Crystal & Symmetry & System & observed & Theory & Result \\
\hline
cubic sodium antimonide & Fm$\bar{3}$m, #225 & (001) in-plane biaxial strain of +2.25%, no out-of-plane cell relaxation & Na3Sb (hexagonal, Na3As type, P63/mmc): band gap = 1.1 eV (n-type) & HSE & calculated min. direct gap 0.926 eV \\
trigonal GaB$_{2}$P$_{2}$Sb & P3m1, #156 & - & - & PBEsol on HSE06 bands+SOC & electron mobility averaged over all directions at 300 K 299.3 cm²/Vs; μ$_{e}$ in the basal plane at 300 K 310.7 cm²/Vs; c-axis component of the electron mobility tensor at 300 K 276.4 cm²/Vs; one-third of the trace of the hole mobility tensor at 300 K 1508 cm²/Vs; μ$_{h}$ in the basal plane at 300 K 2031 cm²/Vs; hole mobility parallel to c at T = 300 K 461.4 cm²/Vs \\